{"compound": "P63/mmc MoTe2(0001)/I41/a HfGeO4(112)", "method": "r2SCAN+rVV10", "work per unit area to separate the interface into two free surfaces [J/m^2]": 0.47, "shortest film–substrate distance [angstrom]": 3.06, "dipole potential step across the interface [eV]": -0.66}
{"compound": "AlN(10-10)/ZrGe2 interface", "method": "r2SCAN with HSE06 band edges", "remark": "this method failed its lab check", "E_c − E_F at the interface [eV]": 2.27, "E_F − E_v at the interface [eV]": 3.34}
{"compound": "P-3m1 CaZn2P2(0001)/P41212 SiO2(001)", "method": "r2SCAN+rVV10", "shortest film–substrate distance [angstrom]": 1.85}
{"compound": "R3m InGaZnO4(11-20) on P-3m1 CaMg2As2(0001)", "method": "r2SCAN+rVV10", "work per unit area to separate the interface into two free surfaces [J/m^2]": 1.78, "shortest film–substrate distance [angstrom]": 1.96, "dipole potential step across the interface [eV]": 0.86}
{"compound": "AlGaN2(10-10)/VSn2 interface", "method": "DFT (r2SCAN)", "specific interface energy γ_i [J/m^2]": 1.27}
{"compound": "Pnma SrNbO3(010)/Fd-3m Si(100)", "method": "r2SCAN+rVV10", "shortest film–substrate distance [angstrom]": 2.64, "dipole potential step across the interface [eV]": -2.94}
{"compound": "a-B2Ti2O7 gate dielectric on GaN", "method": "DFT (r2SCAN)", "remark": "a learned potential made the glass", "density of the dielectric [g/cm³]": 2.398, "insulator ε_∞": 3.129}
{"compound": "a-HfO2 covered by crystalline Ta3Ir, with 4.5 O/nm² at the interface", "method": "DFT (r2SCAN)", "remark": "a learned potential made the glass", "separated-electrode WF [eV]": 4.918, "ideal work of separation with unrelaxed surfaces [J/m^2]": 3.205}
{"compound": "F-43m InAs(100) on Fdd2 Sr3As4(110)", "method": "r2SCAN+rVV10 with HSE06 band edges", "band offset VBM(film) − VBM(substrate) [eV]": 0.41, "band offset CBM(film) − CBM(substrate) [eV]": -0.43}
{"compound": "Re(0001) on HfSiO4(100) (zircon structure)", "method": "r2SCAN+rVV10", "vertical distance across the interface [angstrom]": 2.08}
{"compound": "AlGaN2(0001)/YPt2 interface", "method": "DFT (r2SCAN)", "specific interface energy γ_i [J/m^2]": 0.74}
{"compound": "I4/mmm Gd2BiO2(001)/R-3m CuGaO2(01-12)", "method": "r2SCAN+rVV10", "remark": "this method failed a lab check: work of separation", "work per unit area to separate the interface into two free surfaces [J/m^2]": 1.88}